{"formula": "Ni₂BC", "sg": "Pbcm", "case": "2 + 2 superlattice", "xc": "GGA-PBEsol", "mean distance from C to its 2 nearest neighbours [Å]": 1.510}
{"formula": "HfTiBC", "sg": "Pmc21", "case": "1 + 1 superlattice", "xc": "GGA-PBEsol", "mean distance from C to its 2 nearest neighbours [Å]": 1.710}